First-principles data

* monoclinic CsSi (space group #15): G₀W₀@r²SCAN theoretical G₀W₀ quasiparticle band gap 2.55 eV
* cubic CsBH4 (space group #216): G₀W₀@r²SCAN theoretical G₀W₀ quasiparticle band gap 8.97 eV
* LaNb3O9 (space group P63/m): G₀W₀@r²SCAN theoretical G₀W₀ quasiparticle band gap 6.08 eV [experiment: LaNb3O9 (perovskite): band gap 3.22 eV]
* monoclinic CsNbSBr4 (space group #5): G₀W₀@r²SCAN theoretical G₀W₀ quasiparticle band gap 3.37 eV
* monoclinic RaBa(O2)2 (space group #11): G₀W₀@r²SCAN theoretical G₀W₀ quasiparticle band gap 6.03 eV
* Sc4In2O9 (space group P-3c1): G₀W₀@r²SCAN theoretical G₀W₀ quasiparticle band gap 5.84 eV
* rhombohedral Sm3AlO6 (space group #148): G₀W₀@r²SCAN (remark: 4f levels left out) theoretical G₀W₀ quasiparticle band gap 6.52 eV
* PbTeO4 (space group C2/c): G₀W₀@r²SCAN theoretical G₀W₀ quasiparticle band gap 3.81 eV
* mullite-type Bi2Al4O9: G₀W₀@r²SCAN theoretical G₀W₀ quasiparticle band gap 4.87 eV
* KPtAsS2 (space group P21), against: InP: G₀W₀@r²SCAN theoretical G₀W₀ quasiparticle band gap 2.76 eV
* tetragonal Ba4HfTi3O12 (space group #107): G₀W₀@r²SCAN theoretical G₀W₀ quasiparticle band gap 3.87 eV
* trigonal In2SeS2 (space group #164): G₀W₀@r²SCAN theoretical G₀W₀ quasiparticle band gap 1.95 eV
* cubic TlBH4 (space group #216): G₀W₀@r²SCAN theoretical G₀W₀ quasiparticle band gap 6.12 eV
* scheelite SrWO4 (space group I41/a): G₀W₀@r²SCAN theoretical G₀W₀ quasiparticle band gap 7.06 eV
* monoclinic SbO2(NO3) (space group #14): G₀W₀@r²SCAN theoretical G₀W₀ quasiparticle band gap 4.80 eV
* Cs2Ge2SiO7 (space group Cc): G₀W₀@r²SCAN theoretical G₀W₀ quasiparticle band gap 6.15 eV